Computed values

TiSi(110) (Pnma)/In2O3(110) (Ia-3) interface by r2SCAN+rVV10 (remark: this method failed a lab check: work of separation) => work of separation 2.39 J/m²
I41/a ZrGeO4(112) on P63/mmc MoTe2(0001) by r2SCAN+rVV10 => work of separation 0.440 J/m², shortest distance across 3.06 Å, interface dipole 0.368 eV
Co(0001) (P6_3/mmc)/GaF3(0001) (R-3c) interface by r2SCAN+rVV10 (remark: this method failed a lab check: work of separation) => work of separation 1.14 J/m²
KF(100) (Fm-3m)/WS2(0001) (P6_3/mmc) interface by r2SCAN+rVV10 => work of separation 0.255 J/m², shortest distance across 3.33 Å, interface dipole -0.285 eV